{"formula": "Co2Ge3Ti4", "sg": "Amm2, no. 38", "xc": "DFT-r2SCAN", "bulk modulus [GPa]": 148}
{"formula": "AgKSTe2Zr", "sg": "P21/m, no. 11", "xc": "r2SCAN+rVV10", "formation energy [eV/atom]": -1.1}